## W on Hf's site near the interface of amorphous HfO2 on amorphous SiO2, 0.3 Å into the amorphous HfO2 from interface 2, at a site bonded to 7 O
r2SCAN results
remark: one site in one model; not converged with the cell's size; the same calculation in HSE06 missed its lab check
transition level above valence band of amorphous HfO2 (+2/+1): 1.87 eV
transition level above valence band of amorphous HfO2 (+1/0): 2.54 eV